At the HSE06 + spin-orbit coupling level, monoclinic Sr2GaGeN in P2_1/m shows a Seebeck coefficient at zero doping and T = 300 K of 414 μV K⁻¹, a Seebeck coefficient at zero doping and T = 600 K of 226 μV K⁻¹ and a Seebeck coefficient at zero doping and T = 900 K of 168 μV K⁻¹.